DFT results

compound	functional	remark	result
isolated Au(ads) at step B (triangular microfacet) of Pt(111)	transition-state theory on RPBE with PBEsol's prefactor	the same calculation in r2SCAN+rVV10 missed its lab check on barriers; the program warned about an electronic state	rate constant k(25 °C) per path for terrace hops 8.6e+09 s⁻¹; rate constant k(100 °C) per path for terrace hops 2.4e+10 s⁻¹
a single Al adatom at an A step (with a square microfacet), with Mg in every second site of its edge, of Al(111)	transition-state theory on r²SCAN+rVV10	this method missed its lab check on barriers; the adatom is metastable, as it's lower once it enters or rearranges the surface; the added element's arrangement is assumed; only a scale, as the barrier is under 3 kT	rate constant k(100 °C) per path for terrace hops 2.2e+11 s⁻¹; rate constant k(250 °C) per path for terrace hops 5e+11 s⁻¹; rate constant k(400 °C) per path for terrace hops 7.9e+11 s⁻¹
isolated Zn(ads) at step B (triangular microfacet) of Ir(111)	transition-state theory on r²SCAN+rVV10	this method missed its lab check on barriers; the program warned about an electronic state; only a scale, as the barrier is under 3 kT	rate constant k(400 °C) per path for terrace hops 1.3e+11 s⁻¹
isolated Zn(ads) at step B (triangular microfacet) of Rh(111)	transition-state theory on r²SCAN+rVV10 with PBEsol's prefactor	this method missed its lab check on barriers; the slab's magnetism may be an artefact	rate constant k(25 °C) per path for terrace hops 1.8e+10 s⁻¹; rate constant k(100 °C) per path for terrace hops 4.7e+10 s⁻¹
a single Au adatom at a B step (with a triangular microfacet) of Mg(0001)	transition-state theory on r²SCAN+rVV10	this method missed its lab check on barriers; the adatom is metastable, as it's lower once it enters or rearranges the surface; only a scale, as the barrier is under 3 kT	rate constant k(25 °C) per path for terrace hops 2.3e+11 s⁻¹; rate constant k(100 °C) per path for terrace hops 3.3e+11 s⁻¹; rate constant k(250 °C) per path for terrace hops 5.1e+11 s⁻¹; rate constant k(400 °C) per path for terrace hops 6.4e+11 s⁻¹
a single Ru adatom at a B step (with a triangular microfacet) of Re(0001)	transition-state theory on RPBE with r²SCAN+rVV10's prefactor	the same calculation in r2SCAN+rVV10 missed its lab check on barriers	rate constant k(25 °C) per path for terrace hops 61000 s⁻¹; rate constant k(100 °C) per path for terrace hops 2.3e+06 s⁻¹; rate constant k(250 °C) per path for terrace hops 1.4e+08 s⁻¹; rate constant k(400 °C) per path for terrace hops 1.4e+09 s⁻¹
isolated Rh adatom at the A-type step (square microfacet) of Hf(0001)	transition-state theory on RPBE with PBEsol's prefactor	the same calculation in r2SCAN+rVV10 missed its lab check on barriers; the slab's magnetism may be an artefact	rate constant k(25 °C) per path for terrace hops 2.1e+06 s⁻¹; rate constant k(100 °C) per path for terrace hops 3.7e+07 s⁻¹; rate constant k(250 °C) per path for terrace hops 9.6e+08 s⁻¹; rate constant k(400 °C) per path for terrace hops 5.9e+09 s⁻¹
isolated Sn(ads) at step B (triangular microfacet) of Pd(111)	transition-state theory on r²SCAN+rVV10 with PBEsol's prefactor	this method missed its lab check on barriers; the slab's magnetism may be an artefact; only a scale, as the barrier is under 3 kT	rate constant k(400 °C) per path for terrace hops 1.5e+11 s⁻¹